Crystal; Space group; Case; Theory; Remark; ΔE_sub [eV]
orthorhombic MgCd2ZnTe4; Pmm2; point defect Na_Mg, sublattice concentration 1/4; PET-MAD-S 1.6 (machine-learned potential); -; 0.81
monoclinic TaSiC2; Cm; point defect P_C (site 5 of 8), sublattice concentration 1/24; DFT (PBEsol); doubtful: it relaxed to a cell whose proportions differ from the given one's by over 8%; 0.86
cubic NbWMoCu; F-43m; point defect Pd_Cu, sublattice concentration 1/8; DFT (PBEsol); -; -0.56
triclinic InGa4BP6; P1; point defect Pb_Ga (site 1 of 4), sublattice concentration 1/8; DFT (PBEsol); -; 1.96
monoclinic Sn3PtS7Se; Cm; point defect N_S (site 4 of 5), sublattice concentration 1/14; HSE06 hybrid DFT; doubtful: it includes the strain energy of another functional's geometry; 3.05
rhombohedral Pt3In4; R-3m; point defect Mg_In (7-fold site), sublattice concentration 1/16; OFR2; doubtful: it includes the strain energy of another functional's geometry; -0.31
cubic Ni4AgIn; F-43m; point defect Co_Ni, sublattice concentration 1/16; PET-OMat-S (machine-learned potential); -; 0.37
monoclinic Ti2NbMo3; C2; point defect Cr_Mo (next to 6 Mo, 4 Nb and 4 Ti), sublattice concentration 1/12; BEEF-vdW; doubtful: it includes the strain energy of another functional's geometry; 0.46
tetragonal LiZn2GaS4; I-42m; point defect Cd_Zn, sublattice concentration 1/8; SCAN+rVV10; doubtful: it includes the strain energy of another functional's geometry; 0.47
orthorhombic pentaniobium trisilicide; Fmmm; point defect Mg_Nb (11-fold site), sublattice concentration 1/20; HSE06 hybrid DFT; doubtful; 1.91
triclinic CsHIF7; P-1; point defect K_Cs, sublattice concentration 1/4; DFT (PBEsol); -; 0.27
tetragonal NbVMo6; P4/mmm; point defect Ti_Mo (site 2 of 3), sublattice concentration 1/24; vdW-DF-cx; doubtful: it includes the strain energy of another functional's geometry; -0.30
AgAl3As2Te2; P-4m2; I substituting for Te, 1 in 8; BLYP; doubtful: it includes the strain energy of another functional's geometry; 1.22
orthorhombic Ti4Al3; Cmmm; point defect Zn_Al, sublattice concentration 1/12; DFT (PBEsol); -; 0.22
quicklime; -; point defect Au_Ca, sublattice concentration 1/16; SevenNet-0 (machine-learned potential); -; 6.54
Ca3MoO6; R-3; V substituting for Mo (site 2 of 2), 1 in 4; r2SCAN+rVV10; -; 1.59